Computed values

We ran r2SCAN on Y7Ca [Fm-3m, no. 225] and found that its highest spin moment in any atom-centred sphere is 0.62 μB.